1. Hf3WAl8 (Cm), V(Hf)× defect (next to 12 Al and 4 Hf), 36-site supercell, all Δμ = 0 relative to the elemental phases: optB88-vdW (remark: doubtful: it includes the strain energy of another functional's geometry) formation energy E_f 2.79 eV
2. CaNbO3 (R3c): DFT-r2SCAN unit cell dimension a 5.598 Å, c-axis lattice parameter 13.72 Å
3. RbKAlF5 (Pmmm), H(F) defect (2-fold site), 1/20 substitution: r²SCAN+D3(BJ) calculated maximum bandgap in the neighbourhood of the Fermi energy 6.347 eV, calculated energy gap between occupied and unoccupied states 6.347 eV
4. TaMo3S4Te4 (Pm), I(Te) defect (site 3 of 4), 1/8 substitution: rVV10 D(E) averaged from about 0.4 eV below to about 0.4 eV above EF 0.270 states/eV per atom
5. Nb4CrN5 (I4/m), (100) facet, d_slab = 10.3 Å: DFT-HSE06 (remark: doubtful) D(E) averaged from about 0.2 eV below to about 0.2 eV above EF 0.226 states/eV per atom
6. In6Ga2TeSe5S2 (Cm): HSE06+D3(BJ) (remark: doubtful: it includes the strain energy of another functional's geometry) enthalpy of mixing ΔH_mix from the R3m end members In3GaSe3S and In3GaTe3S 9.989 meV per atom
7. YCu4 (Fmmm), Zr(Y) defect, 1/6 substitution: BLYP (remark: doubtful: it includes the strain energy of another functional's geometry) substitutional energy 0.70 eV
8. KNaGe2As2, (11-20)-cut slab, ca. 8 Å thick: DFT-r2SCAN E_vac − E_VBM 3.22 eV
9. Ba2TiS3Se (Immm), Cl substituting for Se, 1 in 5: DFT-r2SCAN unit cell dimension a 4.768 Å, lattice parameter b 4.954 Å, c-axis lattice parameter 15.73 Å, mean distance between the dopant and its 2 nearest neighbours 2.578 Å, volume change per atom -0.422 %
10. KScSe2 (R3m), (11-20) facet, d_slab = 5.9 Å: DFT-r2SCAN surface energy 0.61 J/m²
11. V5GaB2 (I4/mcm), Vac(V)× defect (14-fold site), calculated in a cell of 32 atoms: DFT-r2SCAN D(E) averaged from about 0.4 eV below to about 0.4 eV above EF 0.540 states/eV per atom
12. Mg4IrPdGe2 (P-6m2): DFT-r2SCAN D(E) averaged from about 0.4 eV below to about 0.4 eV above EF 0.188 states/eV per atom
13. Na4UO5 (I4/m), (001) facet, d_slab = 6.9 Å: PBEsol+U EA 1.33 eV
14. UCu2P2 (P-3m1), (11-20) facet, d_slab = 3.8 Å: DFT-PBEsol spin polarization around the Fermi energy 93.55 %
15. WMoPd4 (P4/mmm): DFT-HSE06 D(E) averaged from about 0.2 eV below to about 0.2 eV above EF 0.650 states/eV per atom
16. MgWRh6 (P4/mmm), V(Rh)× defect (site 1 of 2), calculated in a cell of 32 atoms: DFT-PBEsol D(E) averaged from about 0.4 eV below to about 0.4 eV above EF 0.890 states/eV per atom